Calculated properties

Crystal & Space group & System & Theory & Remark & Result \\
\hline
defect complex V_O + 2 F near the heterointerface of an amorphous HfO$_2$ film on amorphous InGaZn$_4$O$_7$ & - & 0.9 Å into the a-InGaZn$_4$O$_7$ from interface 2 & HISS & one site in one model; not checked against measurements & energy released on binding 2 free F atoms at constant charge 0 9.68 eV; binding energy of 2 F relative to free atoms (positive = bound), with the Fermi level at the conduction band minimum of amorphous InGaZn$_4$O$_7$ 9.68 eV \\
(101)-oriented alpha-cristobalite SiO$_2$ with 4.9 Q3 Si-OH surface sites per nm² & - & band of the Mo-N stretch of N bonded to two C and Mo (mixed with the rock of CH3 bonded to C; skeletal bend at Mo bonded to three N and O; one mode per cell) at the reacting site after the step O-H* + Mo(NtBu)2(NMe2)2 → O-Mo(NtBu)2(NMe2)* + HNMe2, lateral cell size 1.6 nm² & PBEsol & such values missed their lab check in r2SCAN+rVV10; the product may have lower forms & ν̃_harm 575 cm^-1 \\
wurtzite ZnO doped with 41.7% Be on the cation sites & - & zero stress, one Zn$_{28}$Be$_{20}$O$_{48}$ SQS supercell, best unconstrained minimum-energy path found for switching 48 f.u. & r2SCAN+rVV10 & not checked against measurements & transition-state energy for polarization switching, relative to the initial polar state 53.4 meV per formula unit \\
underdense amorphous InGaZnO$_4$ of density 5.53 g/cm³ & - & O atom (bonded to 1 In and 3 Zn; 2.58 Å from the defect) at an O vacancy holding one H (charge -1; as H on metal; the missing O was bonded to 1 Ga and 2 Zn; nearest metals Ga at 1.6 Å, Zn at 2.4 Å, Zn at 2.8 Å, Zn at 3.3 Å and Ga at 3.3 Å) & r²SCAN & not checked against measurements; a learned potential made the glass; metals trap two of the electrons, and in HSE06 such forms are almost never as stable as charge +1; without the cell's charged background, about 0.2 eV higher per unit of positive charge; with the core hole its sign may differ & initial-state O 1s core-level binding energy shift relative to the O average in the defect-free film -0.20 eV; O 1s binding energy shift in the initial-state approximation, relative to the same atom without the defect 0.20 eV \\
surface reaction MoO$_2$Br$_2$(ads) + Si(ads) → MoO$_2$Br(ads) + SiBr(ads) on Mo(111) & - & - & RPBE//rev-vdW-DF2 & a reactant or product has no intact minimum & E$_a$ relative to separately adsorbed reactants 0.80 eV \\
monoclinic HfO$_2$ & - & defect pair of substitutional indium on the hafnium site and a vacant oxygen site, charge +1, on the O site with 3 Hf at 2.04 to 2.14 Å, atom: Hf with 6 O at 2.02 to 2.15 Å, 2.3 Å from the defect & r2SCAN ΔSCF & such values missed their lab check, which had only other elements; the frozen core may make Hf's shifts 10 to 20% too large & Hf 4f core-level shift relative to the perfect crystal 0.41 eV; initial-state component of the hafnium 4f XPS chemical shift, referenced to the defect-free host 0.38 eV; final-state contribution to the Hf 4f core-level shift relative to the perfect crystal 0.03 eV \\
buckhornite (Pb$_2$BiAuTe$_2$S$_3$) & - & DFT-r2SCAN optimised structure, a$_0$ < c$_0$ < b$_0$ & r2SCAN + SOC + Boltzmann transport with a constant mean free path & not checked against measurements; without dispersion, so weakly bound layers or chains may lie too far apart & three-axis average of the transverse orbital MR at a field-mean free path product of 100 T nm 3.2 %; three-axis average of the transverse orbital MR at a field-mean free path product of 1000 T nm 120 %; longitudinal orbital magnetoresistance Δρ/ρ at Bℓ = 100 T nm, averaged over three axes 0.54 %; longitudinal orbital magnetoresistance Δρ/ρ at Bℓ = 1000 T nm, averaged over three axes 7.5 % \\
surface reaction HI(ads) → H(ads) + I(ads) on Si-terminated NiSi$_2$(111) & - & - & rev-vdW-DF2 & not checked against measurements & ΔE$_r$ (each adsorbed species calculated separately) -1.39 eV \\
gas-phase oxidative addition of CH$_3$CH$_2$I to Rh(CH$_2$CHCH$_2$)(CO) to form Rh(CH$_2$CHCH$_2$)(C$_2$H$_5$)I(CO) & - & - & PBE0-D3(BJ)//ωB97X-D3(BJ) & the same calculation in ωB97M-V missed its lab check on activation energies; backside and radical paths weren't searched & activation enthalpy at 298 K relative to the separated reactants on the singlet surface -40.9 kJ mol⁻¹ \\
bare Ge(100), with buckled dimers (p(2×2)) & - & C atom (bonded to 3 H and C) of intact adsorbed acetic acid, coverage 0.78 per nm² & PBEsol ΔSCF on r2SCAN+rVV10 geometries & not checked against measurements; less sure, as electrons probably drifted into a level that the hole pulls down & C 1s binding energy shift relative to C bonded to 3 H and C in gas-phase AcOH -0.51 eV \\
B1-phase Al$_{0.67}$Sc$_{0.33}$N with La occupying 16.7% of cation sites & - & relaxed lattice parameters and positions (zero stress), one Al$_{24}$Sc$_{16}$La$_8$N$_{48}$ SQS, no configurational averaging & HSE06 on r2SCAN+rVV10 geometries & not checked against measurements & highest occupied level relative to that of the wurtzite phase, aligned at the anions 0.35 eV; LUMO level relative to the wurtzite phase's LUMO, aligned at the anions -0.67 eV \\
hydroxylated bixbyite In2O3(111), with 3.4 bridging OH per nm² & - & surface In atom (bonded to 5 O, and to O of the adsorbate; 1.7 Å below the adsorbate-free surface's top heavy atom; one of 2 alike) beside the adsorbed product of the step O-H* + MoO2Cl2 → O-MoO2Cl* + HCl, coverage 0.56 per nm² & HSE06 ΔSCF on r2SCAN+rVV10 geometries & its lab check passed, but had no case like this; its calibration, in a metal, may not carry over; the product may have lower forms & E$_B$(In 3d5/2) (adsorbate-free surface E$_{vac}$ = 0, calibrated to one experimental line) 448.59 eV \\
CaCu5-type YCu$_5$ & #191 & r2SCAN-relaxed structure & r²SCAN & - & average Fermi velocity 7.13 ×10⁵ m/s \\
clean (110) surface of tungsten & - & reaction MoO2Cl2 → MoO2Cl2* (between the inhibitors) at a full inhibitor layer of pyridine (bound by pyridine → C5H4N* + ½ H2; 4.7 per nm²), less one molecule per cell,, 1.48 nm² periodic slab, gas held at 10 Pa & transition-state theory on r2SCAN+rVV10 & not checked against measurements; from a constrained structure, not a true saddle; the inhibitors move aside, over an unknown barrier; the top may be a constrained point on the way into the layer; with estimated vibrations & log10(r$_{net}$ / s⁻¹) per site at 250 °C, competing reactions neglected -0.2; log10(r$_{net}$ / s⁻¹) per site at 400 °C, competing reactions neglected 2.8; log10(r$_{net}$ / s⁻¹) per site at 550 °C, competing reactions neglected 4.0 \\
TiN (100), bare & - & reaction RuCp2 → C10H9Ru* + H* (by C-H scission, with the H going to the surface's N; RuCp2 = bis(cyclopentadienyl)ruthenium), lateral cell area: 1.16 nm² & RPBE//r2SCAN+rVV10 & r2SCAN+rVV10 missed its lab check on barriers & E$_{TS}$ − E$_{IS}$, with the adsorbed state as initial state (IS) 1.35 eV; apparent activation energy relative to the separated reactants 1.68 eV \\
gas-phase insertion SiH(N(CH3)2)3 + SiH2 → CH3N(CH3)Si(N(CH3)2)(SiH3)N(CH3)CH3 & - & - & PBE0-D3(BJ)//ωB97X-D3(BJ) & - & molar reaction enthalpy Δ$_r$H at T = 298 K -240.9 kJ mol⁻¹ \\
gaseous SeMe(iPr) & - & name: isopropyl(methyl)selenium & ωB97M-V//ωB97X-D3(BJ) & the ion is at best metastable & Se 4p character of the excess-electron orbital in the fragmented anion 90 %; C 2p character of the excess-electron orbital in the fragmented anion 4 %; rms radius of the added electron's orbital after fragmentation of the anion 1.8 Å \\
MgO & Fm-3m & Ge on Mg's site, charge +2, no free-carrier scattering & r2SCAN + T-matrix and Boltzmann transport & this method missed its lab check on dopants that give free carriers; the defect's scattering is probably a little low & defect density required to reduce the lattice thermal conductivity by 10% at 300 K 3.7e+19 cm⁻³; defect density required to reduce the lattice thermal conductivity by 50% at 300 K 5.6e+20 cm⁻³ \\
perovskite-type SrTiO$_3$ in which zirconium replaces 6 of the titanium atoms in 8 formula units & - & stress-free P21 structure, one SQS configuration, axes of the pseudocubic cell with a ≤ b ≤ c & r2SCAN+rVV10 & not checked against measurements; omits the quantum motion that keeps real SrTiO3 non-polar; includes local shifts around the defects & mean polar displacement Δ_Ti along a 0.000 Å; site-averaged Ti polar displacement δ$_b$ 0.000 Å; mean Ti polar displacement ⟨u$_c$⟩ 0.138 Å \\
β-Si$_3$N$_4$ & - & substitutional titanium on the silicon site, charge -1, spin 1/2, about Cs symmetry, nucleus: Ti with 4 N at 1.93 to 1.99 Å, part of the defect and with the most spin & PBEsol on HSE06 geometries & - & ∫(ρ↑ − ρ↓) dV over the atom's Voronoi cell 0.738 electrons \\
N$_2$ adsorbate on the silicon-terminated (111) face of TiSi$_2$ in the C54 structure & - & - & optB88-vdW//rev-vdW-DF2 & the same calculation in rev-vdW-DF2 missed its lab check on binding energies & adsorption Gibbs free energy ΔG$_{ads}$(T, p) at T = 200 °C and p = 10 Pa, harmonic approximation 0.76 eV; adsorption Gibbs free energy ΔG$_{ads}$(T, p) at T = 300 °C and p = 10 Pa, harmonic approximation 0.98 eV; adsorption Gibbs free energy ΔG$_{ads}$(T, p) at T = 400 °C and p = 10 Pa, harmonic approximation 1.20 eV \\
4H-SiC & - & defect pair of substitutional arsenic on the silicon site and hydrogen at an interstitial site, 4H polytype, charge +1, spin 1/2, on the quasi-cubic site of Si, about Cs symmetry, nucleus: C with 3 Si at 1.89 to 1.91 Å and 1 As at 1.92 Å, 1.92 Å from the atom with the most spin, mean of 2 alike & PBEsol on HSE06 geometries & this charge is never the stable one & ¹³C isotropic hyperfine parameter a$_{iso}$ 14.7 MHz; axial component b of the carbon-13 hyperfine tensor (A∥ = a + 2b) 5.98 MHz; ∫(ρ↑ − ρ↓) dV over the atom's Voronoi cell 0.060 electrons \\
SiH3SiH2 adsorbed on Ni/Si-terminated NiSi(111) & - & - & optB88-vdW//rev-vdW-DF2 & the same calculation in rev-vdW-DF2 missed its lab check & ΔE$_{form}$ (ref. SiH$_4$(g) and H$_2$(g)) -1.01 eV \\
CaNiGa$_2$ & #63 & DFT-r2SCAN optimised structure, a$_0$ < c$_0$ < b$_0$ & HSE06 + Boltzmann transport with a constant mean free path & not checked against measurements & three-axis average of the transverse orbital MR at a field-mean free path product of 100 T nm 2.0 %; three-axis average of the transverse orbital MR at a field-mean free path product of 1000 T nm 44 %; longitudinal orbital magnetoresistance Δρ/ρ at Bℓ = 100 T nm, averaged over three axes 0.55 %; longitudinal orbital magnetoresistance Δρ/ρ at Bℓ = 1000 T nm, averaged over three axes 13 % \\
Gd-doped layered hexagonal GaN (8.33% of cation sites, layers held flat) & - & ε$_{xx}$ = ε$_{yy}$ = -3% referred to the wurtzite phase's (0001) plane, one SQS realization, Ga$_{44}$Gd$_4$N$_{48}$ & r2SCAN+rVV10 & - & crystal volume per cation-sublattice site 25.76 Å³; axial ratio c/a 1.925; (σ$_{xx}$ + σ$_{yy}$)/2 with z along the plane normal, tensile positive -11.4 GPa \\
surface-bound CN on the (0001) facet of ruthenium & - & simulation cell of 1.02 nm² in the surface plane & RPBE//rev-vdW-DF2 & - & Ē_f per adsorbate (θ = 1.0 nm⁻², zero of energy: CH$_4$(g), NH$_3$(g), H$_2$(g)) 2.30 eV; Ē_f per adsorbate (θ = 2.0 nm⁻², zero of energy: CH$_4$(g), NH$_3$(g), H$_2$(g)) 2.31 eV; Ē_f per adsorbate (θ = 3.9 nm⁻², zero of energy: CH$_4$(g), NH$_3$(g), H$_2$(g)) 2.36 eV; Ē_f per adsorbate (θ = 4.9 nm⁻², zero of energy: CH$_4$(g), NH$_3$(g), H$_2$(g)) 2.47 eV; Ē_f per adsorbate (θ = 6.9 nm⁻², zero of energy: CH$_4$(g), NH$_3$(g), H$_2$(g)) 2.64 eV; Ē_f per adsorbate (θ = 7.9 nm⁻², zero of energy: CH$_4$(g), NH$_3$(g), H$_2$(g)) 2.75 eV \\
gaseous W(CO)4 & - & name: tetracarbonyltungsten & r2SCAN-D4//ωB97X-D3(BJ) & not checked against measurements & vertical IE 8.41 eV; adiabatic IE 8.36 eV; electron affinity (vertical) 1.92 eV; AEA 2.16 eV; anion vertical detachment energy 2.17 eV \\
AlN(0001) with every outermost Al atom capped, 75% by NH$_2$ and 25% by NH$_3$ & - & reaction N-H* + Hf(NMe2)4 → N-Hf(NMe2)3* + HNMe2 (Hf(NMe2)4 = tetrakis(dimethylamido)hafnium), 1.00 nm² periodic slab, gas held at 10 Pa & transition-state theory on rev-vdW-DF2//r2SCAN+rVV10 & this method missed its lab check on sticking probabilities; crowded by its periodic images; includes a surface proton's move; the polar slab has an unscreened field & log10(r$_{net}$ / s⁻¹) per site at 150 °C, competing reactions neglected -7.3; log10(r$_{net}$ / s⁻¹) per site at 250 °C, competing reactions neglected -6.7; log10(r$_{net}$ / s⁻¹) per site at 350 °C, competing reactions neglected -6.3; log10(r$_{net}$ / s⁻¹) per site at 450 °C, competing reactions neglected -6.0 \\
gas-phase reaction TiMeCl3 → TiMeCl2 + Cl & - & - & a collision-limit estimate on PBE0-D3(BJ) & not checked against measurements & log10 of an upper bound on the high-pressure rate constant in s⁻¹ at 200 °C -27.1; log10 of an upper bound on the high-pressure rate constant in s⁻¹ at 300 °C -19.3; log10 of an upper bound on the high-pressure rate constant in s⁻¹ at 400 °C -13.9 \\
free-standing α-Al$_2$O$_3$(01$\bar{1}$2) slab (corundum, R$\bar{3}$c) with 8 cation layers & - & planes indexed using lattice constants 4.8, 4.8, 13.0 Å, surface oxygen replaced by NH, 1 on each face of the 24 Å² cell & LDA on r2SCAN+rVV10 geometries & not checked against measurements & γ$_{surf}$ (mean of both faces, relative to the crystal and free NH3 and H2O at 0 K) 2.7 J m⁻²; energy relative to the bulk α (corundum, R-3c) phase and free NH3 and H2O at 0 K 518.9 meV per cation; reaction energy ΔE per replacement of O with NH on the pristine film, consuming NH$_3$ and releasing H$_2$O (negative if favourable) 1.066 eV \\
wurtzite CdSe & #186 & substitutional arsenic on the cadmium site & r2SCAN+rVV10 with HSE06 band edges + a polaron self-interaction correction & spin-orbit coupling matters here, and is left out & ε(+/0) − E$_v$ 1.44 eV; E$_c$ − ε(+/0) 0.15 eV \\
surface-bound HCOO on the (111) facet of platinum & - & simulation cell of 1.29 nm² in the surface plane & r2SCAN+rVV10//rev-vdW-DF2 & at best metastable in rev-vdW-DF2; a forced packing, past saturation; may include the slab's own magnetism & Ē_f per adsorbate (θ = 10.9 nm⁻², zero of energy: H$_2$O(g), CH$_4$(g), H$_2$(g)) 2.78 eV \\